DFT results

Task: estimate the GW (G₀W₀@HSE06) result for scandium(III) telluride in #70 (start: HSE06).
Answer: calculated band gap 1.1 eV